CH3C(CH3)N/NiAl(100) (Al-terminated) | rev-vdW-DF2 (remark: this method missed its lab check) | formation energy (against CH4(g), NH3(g) and H2(g)): 1.02 eV
gold (Au) (space group Fm-3m, No. 225), neutral V_Au center | optB86b-vdW on r2SCAN geometries (remark: not checked against measurements) | formation energy: 0.61 eV
CH2OH(ad) on a Rh(111) slab preloaded with 1.9 acac ligands per nm², 1.57 nm² cell, acac: acetylacetonate | rev-vdW-DF2 (remark: this method missed its lab check on clean surfaces) | formation energy (against CH4(g), H2O(g) and H2(g)): 0.81 eV
Al(hfac) adsorbed on Al-terminated θ-CuAl2(001) precovered with 8.2 F per nm², 1.83 nm² cell, hfac: hexafluoroacetylacetonate | RPBE//rev-vdW-DF2 (remark: the same calculation in rev-vdW-DF2 missed its lab check on clean surfaces; the surface itself rearranges; may include a further rebuilding of the surface) | formation energy (against Al(s), H2O(g), CH4(g), HF(g) and H2(g)): 10.46 eV | change in adsorption energy from the clean surface (positive if weaker): 0.32 eV
adsorbed Ru(PF3)3 on Al/Ru-terminated RuAl(110) | r2SCAN+rVV10//rev-vdW-DF2 (remark: the same calculation in rev-vdW-DF2 missed its lab check; the slab's lower magnetic state isn't used) | formation energy (against Ru(s), HF(g), PH3(g) and H2(g)): -8.55 eV
atomic carbon bound to Mo(110) in the presence of 2.3 preadsorbed acac ligands per nm², 1.75 nm² cell, acac: acetylacetonate | rev-vdW-DF2 (remark: this method missed its lab check on clean surfaces; the layer has a lower arrangement that the search missed) | formation energy (against CH4(g) and H2(g)): 0.72 eV
substitutional Si on the C site near the SiO2/4H-SiC(1-100) interface, 2.1 Å into the 4H-SiC from interface 2, at a site bonded to 4 Si, Fermi level at the VBM of 4H-SiC, against Si and graphite | r2SCAN (remark: one site in one model; includes a wider rearrangement of the stack; its depth differs with its charge; not checked against measurements) | formation energy (charge +3): 4.15 eV | formation energy (charge +2): 3.71 eV
c-CH2CH2CHCHCH2CHCHCH/Ir(100) | RPBE//rev-vdW-DF2 (remark: the same calculation in rev-vdW-DF2 missed its lab check) | formation energy (against CH4(g) and H2(g)): 8.41 eV
an O vacancy near the interface of amorphous La2O3 on amorphous SiO2, 3.1 Å into the amorphous La2O3 from interface 1, at a site bonded to 4 La, Fermi level at the VBM of amorphous La2O3, against O2 molecules | HSE06 (remark: one site in one model; a lower structure may be missing; not checked against measurements) | formation energy (charge +2): -2.08 eV
CH2 on the (0001) surface of ruthenium precovered with 5.9 C2H5 species per nm², slab area 1.02 × 10⁻¹⁴ cm² per cell | rev-vdW-DF2 (remark: this method missed its lab check on clean surfaces; the layer rearranges into a higher form than its reference, and a lower one may exist) | formation energy (against CH4(g) and H2(g)): 0.92 eV | change in adsorption energy from the clean surface (positive if weaker): 0.52 eV
interstitial H near the interface of SiO2 on relaxed Si0.25Ge0.75(001), 1.5 Å into the amorphous SiO2 from interface 2, bonded to 1 O at charge +1, bonded to 1 Si at charge -1, Fermi level at the VBM of Si0.25Ge0.75, against H2 molecules | HSE06 (remark: one site in one model; its depth differs with its charge; not checked against measurements) | formation energy (charge -1): 1.94 eV
cyclo[C(CH3)CH(SiI)CHCHCH] on Sc/Si-terminated (010)-oriented ScSi (axes chosen so that c < a < b) | optB88-vdW//rev-vdW-DF2 (remark: the same calculation in rev-vdW-DF2 missed its lab check; an adsorbate has partly split; some starts fell apart, so it may be short-lived) | formation energy (against CH4(g), SiH4(g), HI(g) and H2(g)): 4.43 eV
interstitial oxygen in amorphous indium gallium zinc oxide (In:Ga:Zn = 1:4:1), site hosting a peroxide (O–O) dimer at q = 0, O neighbours Ga at 1.92, 1.95 Å, partner O neighbours Ga at 2.03 Å and Zn at 2.06 Å, n-type limit with EF at the CBM, O chemical potential from ½O2 | DD-PBE0 (remark: a learned potential made the glass; not checked against measurements, and a related check on crystals missed; a single hole may be bound too weakly; one site in one model; includes a lasting rearrangement of the glass) | formation energy (charge -1): -0.54 eV
V_O near the interface of amorphous Al2O3 deposited on monolayer MoS2, within amorphous Al2O3 at 4.8 Å from interface 2, bonded neighbors of site: 3 Al, EF − EV(monolayer MoS2) = 0, vs. molecular O2 | HISS (remark: one site in one model; a lower structure may be missing; not checked against measurements) | formation energy (charge +2): 0.47 eV
CHC(C)CHCHC/Ni2Al3(10-11) (Al-terminated) | rev-vdW-DF2 (remark: this method missed its lab check) | formation energy (against CH4(g) and H2(g)): 7.14 eV
SiCl adsorbed on Ni-terminated δ-Ni2Si(100) (axes b < a < c) precovered with 3.8 SiCl per nm², slab area 1.05 × 10⁻¹⁴ cm² per cell | RPBE//rev-vdW-DF2 (remark: the same calculation in rev-vdW-DF2 missed its lab check on clean surfaces) | formation energy (against SiH4(g), HCl(g) and H2(g)): -1.19 eV | change in adsorption energy from the clean surface (positive if weaker): 0.23 eV